DFT results

## orthorhombic K₂Au₄AsPSe₈ in P222, #16
r²SCAN+D3(BJ) results
remark: doubtful: it includes the strain energy of another functional's geometry
alloy formation enthalpy from the I222 parent compounds KAu₂PSe₄ and KAu₂AsSe₄: 0.263 meV per atom